DFT results

compound & space group & system & method & result \\
\hline
cubic thorium hexaboride (ThB6) & Pm-3m & spin-restricted & GGA-PBE & bulk modulus B0 198 GPa \\
RbNbMo2Te3 & P21/m & - & GGA-PBE & magnetization M 0.00 μB per atom \\
tetragonal LiLuMo2O8 & I-4 & - & DD-r2SCANH with spin-orbit coupling & DD-r²SCANH direct–fundamental gap difference Eg,dir − Eg 0.00 eV \\
triclinic MnV3O(OH)10·H2O & P1 & - & r2SCAN+U+rVV10 & max. atomic moment 4.12 μ_B; saturation magnetic polarisation Js 0.54 T; ferromagnetic stabilization energy relative to the lowest competing magnetic order 4 meV per magnetic atom \\
orthorhombic Al7Ba3 & Cmcm & - & r2SCAN meta-GGA & cell volume per atom 29.5 Å³/atom \\
YPdIn2 & Cmcm & - & r2SCAN meta-GGA & shear modulus 41 GPa; E 107 GPa \\
half-Heusler lanthanum platinum bismuthide & - & - & GGA-PBE & magnetization M 0.00 μB per atom \\
monoclinic CrInLa2O6 & P2_1/c & - & GGA-PBE & max. atomic moment 2.36 μ_B; saturation magnetic polarisation Js 0.26 T; ferromagnetic stabilization energy relative to the lowest competing magnetic order 1 meV per magnetic atom \\